First-principles data

gas-phase reaction InH3 + H2O → InH2(OH) + H2 by CCSD(T)//PBE0-D3(BJ) (remark: not checked against measurements; the barrier from the reactants' complex may be much higher) → single-step enthalpy of the transition state relative to separated reactants at 298 K 51.7 kJ/mol
InGaZnO4 (space group P2/m), Sn on Ga's site next to a vacancy of O, with its cations ordered, on the O site with 2 Ga + 2 Zn neighbours at a mean 1.99 Å, net spin 0 μB at charge +3 and 1 μB at charge +2, in a metastable form at charge +3 by HISS (remark: one charge is never the lowest (negative U); the pair isn't bound at some charges; from an extrapolated curve; such barriers missed their lab check, and real ones can be far lower) → classical barrier to electron trapping by the defect in charge state +3, from configuration-coordinate curves 0.12 eV
Ti on Hf's site in a stack of amorphous HfO2 between TiN(001) electrodes, N = 8.6×10¹³ cm⁻², 2.1 Å from the electrode's outermost plane at interface 1, site with 1 N and 5 O bonds by LAK (remark: one site in one model; only its sign was checked against measurements) → ΔΦ_e, positive for increasing effective work function 0.16 eV
F adatom on freestanding monolayer 1T-ZrSe2 by r2SCAN+rVV10 → ground-state charge for electron chemical potential at midgap -1 e
amorphous Ga2O3, Ga atom (bonded to 4 O; 3.80 Å from the defect) at an O vacancy holding two H (charge +2; as one H on metal and a hydroxyl; the missing O was bonded to 3 Ga; nearest metals Ga at 1.8 Å, Ga at 1.8 Å, Ga at 2.6 Å, Ga at 3.1 Å and Ga at 3.5 Å) by HSE06 on r2SCAN geometries (remark: such values missed their lab check; a learned potential made the glass) → C_Q(⁷¹Ga) 23.0 MHz
gas-phase P(SH)2 fragmentation yielding P(SH) and SH by CCSD(T)//ωB97X-D3(BJ) (remark: not checked against measurements; a ground state's spin is unsure) → BDE at 0 K 2.69 eV
aqueous conversion of [Sn(C2H4O2)(OH)(H2O)2]⁺ (distorted seesaw, singlet, ligand bound by 1 carboxyl O, protonated at carboxyl O) to [Sn(C2H3O2)(H2O)3]⁺ (square pyramidal, singlet, ligand bound by 2 carboxyl O), balanced by liquid water; ligand, in any protonation state: acetate by PBE0-D3(BJ)/SMD//B3LYP-D4 with no outer waters (remark: not checked against measurements) → ΔG⦵ at 25 °C -8.0 kJ/mol
α-cristobalite SiO2(101) with 4.9 single silanols per nm², etch step (*O)3SiF + HCl(g) + H2O(g) → (*O)2SiClF + *OH + H2O(g) (HCl breaking the Si-O back bond, with H2O as the proton's relay), 1.63 nm² cell by HSE06-D3(BJ)//r2SCAN+rVV10 (remark: r2SCAN+rVV10 missed its lab check on barriers; a better way to the gas may need less; a lower adsorbed state, with the proton already passed, may exist) → overall barrier height (greatest energy of any state above any preceding one, desorption steps included) 1.90 eV
the gas-phase reaction Ru(iPr-amd)2(CO)2 + NH3 → Ru(NH2)(iPr-amd)(CO)2 + HiPr-amd, iPr-amd: N,N'-diisopropylacetamidinato by r2SCAN-D4//PBE0-D3(BJ) (remark: not checked against measurements) → enthalpy of reaction at 298 K 124.2 kJ/mol
gas-phase reaction GaMe3(SMe2) → GaMe3 + Me2S by PBE0-D3(BJ) → Ga-S bond length to the leaving ligand in the reactant 2.568 Å, total bond order to the leaving ligand (Wiberg-Mayer analysis) 0.43, relaxed stretching force constant of the bond being broken 41 N/m, total Bader charge of the departing ligand in the reactant complex 0.11 e, vertical electronic dissociation energy (unrelaxed fragments) 76 kJ/mol
aqueous reaction of water with the SiGe model cluster GeH(SiH3)F-SiH3 that breaks the Ge–Si bond, associative mechanism, in pure water, 3 extra water molecules treated explicitly by PBE0-D3(BJ)/SMD//B3LYP-D4 (remark: this method missed its lab check) → complexation free energy at 25 °C (reactant complex minus separated reactants) 22.0 kJ/mol, relative free energy ΔG of the adduct IM1 at 25 °C (separated reactants taken as zero) 17.7 kJ/mol, Gibbs free energy ΔG at 25 °C of the second transition state, in which the Ge–Si bond breaks and H is transferred, referenced to infinitely separated reactants 154.5 kJ/mol, second-intermediate free energy referenced to the free reactants (bond broken, entering group bonded to the centre, 25 °C) 151.3 kJ/mol, G(TS3, 2 H transfers) − ΣG(isolated reactants) at 25 °C 147.8 kJ/mol, ΔG of the product complex vs. separated reactants (25 °C) 7.8 kJ/mol
H interstitial in amorphous In-Zn-O (In:Zn = 5:1), 174-atom supercell, sample 2 by HSE06 (remark: a learned potential made the glass; not checked against measurements; the RPA puts such levels lower in energy) → level depth E_C − ε(+1/-1) with each charge at its own most stable site (charge -1 limited to the hydride form) -1.41 eV, E_CBM − ε(+1/-1), each charge state in its own ground-state site -1.05 eV
isolated slab of 6 cation layers cleaved from bulk rutile TiO2 (P42/mnm) along the (101) plane, nothing adsorbed on either face by PBEsol on r2SCAN+rVV10 geometries (remark: not checked against measurements) → surface energy σ (mean of both faces) 1.13 J/m^2, magnitude of the vacuum-level offset between the two faces 0.01 eV
CH3Cl adsorbed on the Si-terminated TiSi(210) surface (b < c < a) by rev-vdW-DF2 (remark: this method missed its lab check on binding energies) → harmonic ΔG_ads at 200 °C, 10 Pa 0.39 eV, harmonic ΔG_ads at 300 °C, 10 Pa 0.61 eV, harmonic ΔG_ads at 400 °C, 10 Pa 0.82 eV
dissociation of adsorbed CH2CHOH into adsorbed CH2COH and H on Ni(111) by harmonic transition-state theory on RPBE//rev-vdW-DF2 → log₁₀ of the forward rate constant k_f (s⁻¹) at 200 °C 7.7, log₁₀ of the forward rate constant k_f (s⁻¹) at 300 °C 8.6, log₁₀ of the forward rate constant k_f (s⁻¹) at 400 °C 9.3, log10 of the site-normalized backward rate constant in s⁻¹ at unit coverages, 300 °C 7.9, log10 of the reactive sticking probability at 300 °C -7.9
oxygen vacancy (V_O) close to the interface between amorphous HfO2 and amorphous In2O3, 2.0 Å into the amorphous HfO2 from interface 1, total charge +2, reaction: H in the O vacancy + H on a nearby anion → the vacancy + H2 by HISS + transition-state theory with a kT/h prefactor (remark: one path at one site in one model; the H2 is bound to the site; not checked against measurements) → log10(k_f/s⁻¹) with zero-point energy correction at 125 °C -0.3, log10(k_f/s⁻¹) with zero-point energy correction at 400 °C 5.3
the reaction HI* → H* + I* on Al-terminated Al3Ti(110) by rev-vdW-DF2 (remark: not checked against measurements) → energy of reaction with all species adsorbed separately -1.43 eV
loss of O⁺ from gas-phase RuO2Br2⁺ leaving neutral RuOBr2 by ωB97M-V//ωB97X-D3(BJ) (remark: not checked against measurements; a ground state's spin is unsure) → E_diss at 0 K 7.18 eV
cyclo[CH2CH2CH2CH2CH2](ads) on CoSi2(111), Si-terminated by rev-vdW-DF2 (remark: this method missed its lab check on binding energies) → harmonic ΔG_ads at 200 °C, 10 Pa 0.75 eV, harmonic ΔG_ads at 300 °C, 10 Pa 0.98 eV, harmonic ΔG_ads at 400 °C, 10 Pa 1.20 eV
reaction 2 Ni(tmeda)Cl2(g) + 10 Al(CH3)2Cl(g) → Ni2Al3(s) + 7 Al(CH3)Cl2(g) + 2 tmeda(g) + 13 CH3(g), tmeda: tetramethylethylenediamine by optB88-vdW//rev-vdW-DF2 (remark: this method missed its lab check, putting depositions too far uphill) → reaction energy without zero-point or thermal corrections 18.04 eV, Gibbs free energy of reaction at 200 °C and 1 bar partial pressure of each gas 10.23 eV, Gibbs free energy of reaction at 300 °C and 1 bar partial pressure of each gas 8.88 eV, Gibbs free energy of reaction at 400 °C and 1 bar partial pressure of each gas 7.54 eV
gaseous GaH3(PMe3) by PBE0-D3(BJ) → Ga-H bond distance, center to ligand 1.569 Å, Ga-P bond distance, center to ligand 2.427 Å, intrinsic atomic orbital charge on the central Ga 0.05 e, q_Bader(Ga), central atom 1.08 e
gas-phase reaction RuCp(allyl)(CO) → Ru(allyl)(CO) + Cp by PBE0-D3(BJ) (remark: not checked against measurements) → bond strength as the dissociation enthalpy at T = 298 K 415.6 kJ/mol, reaction entropy at a temperature of 298 K and a pressure of 1 bar 227 J/(mol K)
gaseous CoO2, name: cobalt dioxide by ωB97M-V//ωB97X-D3(BJ) (remark: not checked against measurements; the double hybrid and the other functionals disagree; spin-contaminated; lacks the spin-orbit correction) → VDE of the anion 3.33 eV
Hf(NEt2)4 adsorbed on Mo(110), with half a layer of O in threefold hollows (2×1), coverage 0.55 per nm², reacted: split into HfC12H30N3 (on O) and C4H10N (on Mo), 1 Hf-N bond opened by rev-vdW-DF2 (remark: not checked against measurements; other products may be lower) → energy change on reactive adsorption of the gas-phase molecule (negative if exothermic) -1.85 eV
gas-phase DEA pathway from Ru(O2CH)3 to the fragment anion O2CH⁻ and its neutral counterpart Ru(O2CH)2 by B2GP-PLYP-D3(BJ)//ωB97X-D3(BJ) (remark: not checked against measurements) → thermodynamic energy threshold E_thr at 0 K -0.21 eV
polar o-phase (Pca21) ZrO2 containing uncompensated O vacancies at a site concentration of 6.25%, variable-cell relaxation to zero stress, Zr32O60 supercell by r2SCAN+rVV10 (remark: not checked against measurements) → a lattice parameter 5.268 Å, b-axis lattice parameter 5.065 Å, lattice constant c 5.039 Å
Y2Pt (space group Pnma, No. 62), at the r2SCAN equilibrium geometry, lattice constants ordered b < a < c by HSE06 → areal ballistic conductance for transport normal to the (001) plane 0.309 ×10¹⁵ S/m², areal ballistic conductance for transport normal to the (100) plane 0.235 ×10¹⁵ S/m², areal ballistic conductance for transport normal to the (010) plane 0.436 ×10¹⁵ S/m², areal ballistic conductance for transport normal to the (110) plane 0.386 ×10¹⁵ S/m², areal ballistic conductance for transport normal to the (101) plane 0.264 ×10¹⁵ S/m², areal ballistic conductance for transport normal to the (011) plane 0.407 ×10¹⁵ S/m²
β-Si3N4(10-10) (clean surface), etch step Br2(g) → Br (on 1 N) + Br (on 1 Si), with the surface's N-Si parted (Br2 breaking its Br-Br bond), cell area 1.32 nm² by r2SCAN+rVV10 (remark: not checked against measurements) → ΔE (separated reactants → product) -3.47 eV
a-Al2O3 (7.2 OH/nm²), reaction O-H* + Hf(NMe2)4 → O-Hf(NMe2)3* + HNMe2 (Hf(NMe2)4 = tetrakis(dimethylamido)hafnium) at a full inhibitor layer of acetylacetone (enol) (bound by Hacac + OH* → C5H7O2* + H2O; 3.6 per nm²), less one molecule per cell,, A = 1.11 nm², P = 10 Pa by transition-state theory on optB88-vdW//r2SCAN+rVV10 (remark: not checked against measurements; an unconfirmed saddle; one patch of a glass that a learned potential made; the slab has a lower form; with estimated vibrations) → k_B T² d ln k/dT for the reaction from the adsorbed state at 250 °C 1.40 eV, base-10 logarithm of the unimolecular rate constant from the adsorbed state in s⁻¹ at 250 °C -6.0, log10 of the backward rate constant (s⁻¹) at 250 °C 11.3, lg of the reactive collision probability at the surface at 250 °C -15.8
heavily doped Ge (Fd-3m) with Ga substituting for 1.85% of the host atoms (8.1×10²⁰ cm⁻³), non-SOC calculation, ordered array of neutral impurities, host at its undoped r2SCAN lattice constants, conduction band edge defined at L by HSE06 on r2SCAN geometries (remark: not checked against measurements) → hole Fermi energy measured down from the top of the valence band 0.365 eV, height of the conduction-band minimum (CBM) above the Fermi energy 1.048 eV
unpassivated, adsorbate-free Si(001) surface, 2×1, reaction Si2H6(g) → SiH3* + SiH3* (dissociative adsorption; the two halves go to the two atoms of one dimer) at whichever two nearby dimer atoms give the lowest path (bare Si and bare Si), 2.36 nm² supercell by r2SCAN+rVV10 (remark: not checked against measurements) → pre-reaction adsorption energy, negative when bound -0.63 eV, reaction energy ΔE, separated reactants → product -2.56 eV
gaseous BMe2(NHMe), name: dimethyl(methylamino)borane by ωB97X-D3(BJ) → Hirshfeld charge q(B) 0.17 e, q_Hirshfeld per Me ligand -0.08 e, Hirshfeld charge on the methylamido ligand -0.01 e